Calculated properties

r2SCAN meta-GGA run on PbSrNa2Cl6 (R3) finished: static dielectric constant = 7.9